Q: What does r²SCAN+rVV10 give for the ligand transfer F* + BBr3 → Br* + BFBr2, which hands Br to a top Hf atom (originally bonded to 6 F) on HfF4(100) (1.52 nm² cell)?
A: The length of the newly formed Br-Hf bond in the product is 2.45 Å.